Relaxed structures from a DFT study of the aqueous equilibrium [CrO2(OH)2] + C3H4O4 ⇌ [CrO2(C3H3O4)(OH)(H2O)]; ligand, in any protonation state: malonate

They can include metastable forms and fragments. Learned potentials proposed many of the starting structures.

A dissolved species (3 C, 1 Cr, 4 H and 7 O atoms, singlet), relaxed in B3LYP-D4 in a continuum of water:
15
pbc="F F F"
Cr 1.414 -1.766 1.738
O 0.36 -0.346 1.013
C -0.471 -0.345 0.069
O -0.785 -1.39 -0.612
C -1.137 0.936 -0.322
C -0.279 1.704 -1.312
O 0.808 1.337 -1.706
O -0.871 2.83 -1.692
H -2.115 0.728 -0.78
H -1.286 1.558 0.573
O 1.036 -1.922 3.27
O 0.985 -3.039 0.873
O 2.942 -1.39 1.537
H -0.304 3.306 -2.33
H -0.295 -2.2 -0.319

A dissolved species (3 C, 1 Cr, 4 H and 7 O atoms, singlet), relaxed in B3LYP-D4 in a continuum of water:
15
pbc="F F F"
Cr -2.02 0.463 1.425
O -0.523 0.128 0.509
C 0.212 0.869 -0.341
O -0.107 1.974 -0.711
C 1.471 0.147 -0.76
C 1.179 -1.087 -1.587
O 0.103 -1.344 -2.091
O 2.259 -1.852 -1.73
H 2.097 0.823 -1.36
H 2.042 -0.144 0.136
O -3.124 -0.536 0.95
O -2.446 1.928 1.117
O -1.731 0.229 3.115
H 2.051 -2.615 -2.303
H -1.462 1.017 3.63

A dissolved species (3 C, 1 Cr, 4 H and 7 O atoms, singlet), relaxed in B3LYP-D4 in a continuum of water:
15
pbc="F F F"
Cr 0.013 -1.287 0.44
O 0.069 0.521 0.861
C 0.104 1.62 0.12
O 0.188 2.715 0.645
C -0.003 1.428 -1.374
C 0.757 0.244 -1.923
O 0.819 -0.835 -1.156
O 1.286 0.245 -3.019
H 0.298 2.342 -1.898
H -1.072 1.24 -1.591
O 1.081 -2.288 0.982
O -1.246 -2.044 -0.084
O -0.906 -1.2 2.316
H -0.979 -2.07 2.749
H -0.41 -0.63 2.933

A dissolved species (3 C, 1 Cr, 4 H and 7 O atoms, singlet), relaxed in B3LYP-D4 in a continuum of water:
15
pbc="F F F"
Cr -2.047 0.497 1.339
O -0.47 0.086 0.592
C 0.378 0.859 -0.111
O 0.205 2.042 -0.295
C 1.563 0.072 -0.618
C 1.171 -0.944 -1.669
O 0.088 -0.99 -2.218
O 2.172 -1.775 -1.949
H 2.296 0.761 -1.063
H 2.048 -0.447 0.223
O -2.935 -0.781 1.249
O -2.691 1.67 0.538
O -1.815 1.014 2.972
H 1.904 -2.391 -2.658
H -1.867 0.328 3.668

A dissolved species with 12 outer waters (3 C, 1 Cr, 28 H and 19 O atoms, singlet), relaxed in B3LYP-D4 in a continuum of water:
51
pbc="F F F"
Cr 1.112 -2.759 1.516
O 0.455 -1.416 0.338
C -0.662 -1.295 -0.227
O -1.644 -2.109 -0.051
C -0.899 -0.155 -1.162
C 0.399 0.331 -1.785
O 0.956 -0.321 -2.662
O 0.836 1.465 -1.307
H -1.594 -0.479 -1.947
H -1.387 0.637 -0.571
O 1.799 -2.061 2.767
O -0.185 -3.591 1.923
O 2.143 -3.63 0.679
H 1.756 1.774 -1.69
H -1.454 -2.811 0.619
O -1.578 0.089 2.246
H -2.463 0.523 2.228
H -0.984 0.777 1.866
O -4.375 -1.578 -1.132
H -4.413 -1.831 -2.067
H -3.493 -1.862 -0.834
O -2.07 3.745 1.891
H -2.184 4.387 1.175
H -1.253 3.24 1.659
O 3.111 2.255 -2.11
H 3.059 3.09 -2.603
H 3.41 1.569 -2.769
O 2.103 -2.957 -2.247
H 1.596 -2.125 -2.32
H 2.03 -3.215 -1.312
O -3.885 1.622 1.954
H -3.324 2.431 1.922
H -4.123 1.451 1.013
O 0.09 2.133 1.384
H 0.807 2.018 2.055
H 0.475 1.964 0.505
O 3.479 0.218 -3.809
H 4.012 -0.542 -3.474
H 2.564 -0.009 -3.539
O 1.81 1.624 3.441
H 1.219 0.96 3.876
H 1.894 2.35 4.078
O 4.664 -2.054 -2.737
H 5.082 -2.644 -3.382
H 3.781 -2.46 -2.552
O 0.1 -0.338 4.366
H 0.63 -1.076 4.013
H -0.604 -0.208 3.682
O -4.512 1.142 -0.716
H -4.443 0.175 -0.91
H -3.84 1.557 -1.278

A dissolved species with 12 outer waters (3 C, 1 Cr, 28 H and 19 O atoms, singlet), relaxed in B3LYP-D4 in a continuum of water:
51
pbc="F F F"
Cr 1.642 -2.942 -0.465
O 0.203 -2.041 -1.236
C -1.01 -1.718 -1.07
O -1.795 -2.251 -0.232
C -1.603 -0.69 -1.993
C -0.724 0.528 -2.227
O 0.439 0.446 -2.601
O -1.361 1.656 -2.025
H -1.728 -1.192 -2.97
H -2.592 -0.401 -1.625
O 1.465 -2.989 1.115
O 1.688 -4.42 -1.071
O 2.934 -2.113 -0.869
H -0.769 2.484 -2.161
H -1.482 -3.065 0.411
O -1.409 -4.089 1.352
H -0.758 -4.826 1.14
H -2.282 -4.514 1.382
O 2.419 1.142 3.367
H 3.307 0.774 3.495
H 1.825 0.358 3.301
O 1.715 2.132 0.853
H 0.994 1.464 0.718
H 2.109 1.874 1.717
O -0.141 5.327 -4.446
H -0.747 4.935 -5.095
H -0.506 6.21 -4.276
O -2.166 2.388 1.259
H -1.518 3.096 1.008
H -2.872 2.45 0.599
O -0.169 4.169 0.603
H -0.17 4.209 -0.378
H 0.566 3.542 0.797
O 0.686 -0.961 2.878
H 1.149 -1.605 2.306
H 0.012 -1.512 3.344
O 2.379 2.351 -1.826
H 1.815 1.618 -2.149
H 2.31 2.282 -0.847
O 0.31 -6.031 0.79
H -0.121 -6.807 0.398
H 0.844 -5.641 0.067
O -0.35 0.364 0.662
H -1.073 0.988 0.9
H -0.122 -0.114 1.49
O -1.142 -2.766 3.854
H -2.025 -2.418 4.051
H -1.249 -3.262 3.013
O 0.073 3.791 -2.179
H 0.999 3.444 -2.138
H 0.002 4.348 -2.993

A dissolved species with 12 outer waters (3 C, 1 Cr, 30 H and 20 O atoms, singlet), relaxed in B3LYP-D4 in a continuum of water:
54
pbc="F F F"
Cr 2.589 -1.765 0.869
O 0.921 -1.648 1.964
C 0.541 -0.538 2.523
O 1.236 0.475 2.617
C -0.911 -0.549 2.96
C -1.777 -0.355 1.735
O -1.28 -0.159 0.616
O -3.054 -0.413 1.951
H -1.114 0.266 3.669
H -1.186 -1.503 3.433
O 2.545 -3.322 0.759
O 3.459 -1.34 2.102
O 3.671 -1.281 -0.445
O 1.213 -0.92 -0.361
H -3.624 -0.343 1.067
H 4.21 -0.455 -0.198
H 1.501 -0.184 -0.998
H 0.336 -0.669 0.01
O 3.743 -0.634 -3.153
H 3.727 -1.072 -2.275
H 3.338 -1.272 -3.761
O -2.33 -1.893 -1.279
H -2.008 -1.87 -2.193
H -1.879 -1.153 -0.824
O -4.262 2.233 -0.977
H -3.283 2.367 -0.935
H -4.504 2.401 -1.901
O -4.45 -0.343 -0.146
H -3.926 -0.901 -0.758
H -4.416 0.578 -0.52
O 4.936 0.888 0.293
H 5.402 1.318 -0.44
H 4.137 1.446 0.457
O -1.538 2.255 -0.781
H -0.943 2.864 -0.274
H -1.466 1.395 -0.319
O -0.301 1.937 -3.186
H -0.771 1.259 -3.694
H -0.824 2.046 -2.35
O 2.439 2.07 0.59
H 2.061 1.415 1.213
H 2.235 1.724 -0.309
O 1.914 1.02 -1.927
H 1.143 1.331 -2.47
H 2.551 0.575 -2.533
O -0.997 -3.499 0.743
H -1.374 -3.025 -0.026
H -0.345 -2.88 1.125
O 0.231 3.79 0.645
H 0.467 4.632 0.225
H 1.064 3.26 0.642
O -3.2 -3.497 2.453
H -2.409 -3.504 1.864
H -3.439 -2.559 2.509

A dissolved species with 12 outer waters (3 C, 1 Cr, 30 H and 20 O atoms, singlet), relaxed in B3LYP-D4 in a continuum of water:
54
pbc="F F F"
Cr 2.458 -0.448 1.241
O 1.006 -1.059 2.426
C 0.413 -0.364 3.356
O 0.869 0.63 3.913
C -0.98 -0.88 3.682
C -2 -0.264 2.746
O -1.772 0.739 2.071
O -3.149 -0.892 2.748
H -1.257 -0.592 4.709
H -1.036 -1.973 3.6
O 3.102 -1.876 1.157
O 3.145 0.414 2.355
O 3.149 0.308 -0.225
O 0.765 0.027 0.31
H -3.832 -0.478 2.107
H 2.936 1.293 -0.252
H 0.761 0.406 -0.619
H 0.02 -0.653 0.387
O -2.892 1.016 -0.488
H -2.42 0.903 0.365
H -2.513 0.336 -1.084
O 3.058 -1.054 -2.643
H 3.091 -0.623 -1.76
H 2.23 -1.593 -2.631
O -1.07 -1.836 0.276
H -0.46 -2.601 0.2
H -1.383 -1.665 -0.635
O 2.456 2.868 -0.065
H 2.182 3.232 -0.921
H 1.632 2.842 0.474
O 2.303 1.2 -3.958
H 2.997 1.866 -3.836
H 2.672 0.366 -3.562
O 0.99 -3.693 -0.022
H 1.02 -4.643 0.173
H 1.772 -3.309 0.413
O 0.356 1.095 -2.056
H -0.09 1.947 -1.829
H 1.043 1.269 -2.746
O -1.141 3.165 -1.083
H -0.717 3.19 -0.197
H -1.877 2.527 -0.96
O -4.913 0.068 1.095
H -5.438 -0.655 0.717
H -4.341 0.397 0.358
O 0.088 2.846 1.424
H -0.018 3.509 2.123
H -0.394 2.054 1.739
O 0.761 -2.603 -2.595
H 0.836 -3.053 -1.726
H -0.045 -2.052 -2.518
O -1.52 -0.793 -2.285
H -2.009 -0.8 -3.121
H -0.843 -0.066 -2.353
